compound, symmetry, theory, calculated lowest direct band-gap energy E_dir [eV]
NaLiS, No. 131, optB86b-vdW, 3.109